crystal	symmetry	case	method	remark	surface energy [J/m2]
rhombohedral CHf$_2$O(10$\bar{1}$0) surface	R$\bar{3}$m	4.7 Å film	SevenNet-0 (machine-learned potential)	-	1.82
CaF2-type CoSi$_2$(110) surface	-	7.5 Å film	MACE-MPA-0 (machine-learned potential)	-	1.60
NaLiC2	Imm2	(100) surface, 8.1 Å film	PET-OMat-S (machine-learned potential)	-	0.25
orthorhombic F$_4$FeNi(010) surface	Cmmm	6.7 Å film	PET-OMat-S (machine-learned potential)	-	0.58
tetragonal In$_3$PSb$_2$(100) surface	I$\bar{4}$m2	9.1 Å film	PBE+D3(BJ)	doubtful: it includes the strain energy of another functional's geometry	0.58
orthorhombic InLiSe$_2$(010) surface	-	12.6 Å film	r2SCAN	-	0.43
monoclinic As$_2$Nb(100) surface	C2/m	12.3 Å film	PBE	-	1.42
cubic PRu$_2$(111) surface	Fm$\bar{3}$m	9.5 Å film	PBEsol	-	2.10
L11 CuNi(11$\bar{2}$0) surface	-	7.5 Å film	EAM (force field)	-	2.78
B1 HRb(110) surface	-	6.3 Å film	LDA (VWN)	doubtful: it includes the strain energy of another functional's geometry	0.34
zinc-blende CdTe	F-43m	(110) surface, 9.1 Å film	vdW-DF	doubtful: it includes the strain energy of another functional's geometry	0.27
rhombohedral Ba$_2$P(10$\bar{1}$1) surface	R$\bar{3}$m	15.6 Å film	PBEsol	-	0.39
trigonal Te(0001) surface	P3$_1$21	4.0 Å film	PBEsol	doubtful: it includes the strain energy of another functional's geometry	0.48
GaAlNP	Cm	(010) surface, 3.5 Å film	PBEsol	-	0.65
β-AlCo(110) surface	-	10.0 Å film	EAM (force field)	-	2.84
rhombohedral C$_2$TaY(11$\bar{2}$0) surface	R$\bar{3}$m	9.7 Å film	RPBE	doubtful: it includes the strain energy of another functional's geometry	2.15
orthorhombic HfSi$_6$Ta$_2$(001) surface	C222	6.6 Å film	LDA	doubtful: it includes the strain energy of another functional's geometry	2.65
rhombohedral AgClLi$_3$P(11$\bar{2}$0) surface	R3m	14.2 Å film	PET-OMat-S (machine-learned potential)	-	-0.60
PbF2	Fm-3m	(111) surface, 10.2 Å film	PET-OMat-S (machine-learned potential)	-	0.22
trigonal MgN$_2$Si(11$\bar{2}$0) surface	P3m1	9.3 Å film	PBEsol+D3	doubtful: it includes the strain energy of another functional's geometry	1.25
trigonal Al$_3$Cu(10$\bar{1}$0) surface	P$\bar{3}$m1	7.2 Å film	PBE+D3(BJ)	doubtful: it includes the strain energy of another functional's geometry	1.11
trigonal AlIn$_2$P$_3$(10$\bar{1}$0) surface	P$\bar{3}$m1	6.5 Å film	PBEsol	-	0.64
orthorhombic Rb$_2$Se$_3$(110) surface	Cmc2$_1$	12.5 Å film	PET-OMAD-S (machine-learned potential)	-	0.17
hexagonal InS$_2$Ta(11$\bar{2}$0) surface	P$\bar{6}$m2	6.6 Å film	PBE	doubtful: it includes the strain energy of another functional's geometry	1.07
Al2NP	R3m	(11-20) surface, 6.9 Å film	MACE-MPA-0 (machine-learned potential)	-	0.64
tetragonal ZnZr$_2$(100) surface	I4/mmm	4.9 Å film	PBE	-	1.64
monoclinic Ge$_2$O$_6$Ti(001) surface	C2	17.3 Å film	MACE-MPA-0+D3(BJ) (machine-learned potential)	-	0.72
rhombohedral GaInO$_3$(0001) surface	R$\bar{3}$	18.8 Å film	PBEsol	-	1.18
NiAs2	Fm-3m	(311) surface, 8.8 Å film	RPBE	doubtful: it includes the strain energy of another functional's geometry	0.64
FeB4	Pnnm	(010) surface, 10.5 Å film	r2SCAN+rVV10	doubtful: it includes the strain energy of another functional's geometry	4.01
orthorhombic Cd$_3$SSe$_2$(100) surface	Imm2	8.6 Å film	PBE	-	0.28
Ta4C5	I4/m	(001) surface, 8.8 Å film	optB86b-vdW	doubtful: it includes the strain energy of another functional's geometry	1.83